DFT results

crystal, symmetry, method, total energy with respect to the Cm configuration with 100% unlike-atom pairs [meV atom⁻¹]
Ag2AlCu, P2/m, PET-MAD-S 1.6 (machine-learned potential), 13.13